First-principles data

rev-vdW-DF2 gives 1T-CrSe2 a total magnetic moment per atom of 0.74 μ_B/atom.
TASK gives a film, in (0001) orientation, of Sn2 V1 (around 7 angstroms thick, outermost tin swapped out for lead) a total magnetic moment per atom of 1.17 μ_B/atom.
BEEF-vdW gives the (001) surface plane of Mo2 O6 V1 in P4_2/mnm, No. 136 (12.5 Å thick film) (remark: doubtful: the cell's symmetry or starting geometry may have kept it from a lower structure) a total magnetic moment per atom of 0.17 μ_B/atom.
HSE06 gives the (010) surface plane of Ca3 Co4 Ga2 in C2/m, No. 12 (8.2 Å thick film) a total magnetic moment per atom of 0.67 μ_B/atom.
HSE06 gives the (001) surface plane of Ni1 Rh4 in Immm, No. 71 (6.6 Å thick film) (remark: doubtful) a total magnetic moment per atom of 1.32 μ_B/atom.
r2SCAN gives the (110) surface of PtNi5 in P4/mmm (5.5 Å film) a total magnetic moment per atom of 0.76 μ_B/atom.
r2SCAN+rVV10 gives the (010) surface plane of Al1 Co2 Ni1 Pt2 in C2/m, No. 12 (5.5 Å thick film) a total magnetic moment per atom of 0.80 μ_B/atom.
HSE06 predicts that the (11-20) surface plane of Cr1 F6 Mg1 in P312, No. 149 (9.6 Å thick film) has a total magnetic moment per atom of 0.25 μ_B/atom.
PBEsol gives a film, in (11-20) orientation, of Na1 S2 Ti1 (around 10 angstroms thick, outermost sodium swapped out for lithium) a total magnetic moment per atom of 0.05 μ_B/atom.
BEEF-vdW predicts that Fe2 Ni1 Te2 in Ibam, No. 72 has a total magnetic moment per atom of 1.15 μ_B/atom.
vdW-DF-C09 gives the (110) surface plane of Ge1 Ni1 Rh2 in Fm-3m, No. 225 (4.2 Å thick film) a total magnetic moment per atom of 0.39 μ_B/atom.
PBEsol predicts that B2 Fe1 Mn2 in P4/mbm, No. 127 has a total magnetic moment per atom of 0.89 μ_B/atom.